[DFT-r2SCAN] Ba3V2O8 (R-3m), -1% biaxial strain in the (0001) plane: a-axis lattice constant = 5.732 Å, cell length c = 21.49 Å, density = 5.229 g/cc, mean nearest-neighbour (NN) spacing = 1.930 Å, minimum first-shell coordination distance d_min of O = 1.700 Å, first-shell O bond distance (max.) = 1.712 Å; vs lab value: unstrained Ba3V2O8 (R-3m): density 5.14 g/cm³; unstrained Ba3V2O8 (Sr3(PO4)2 type, R-3m): a = 5.762, c = 21.29 Å (single crystal, X-ray diffraction)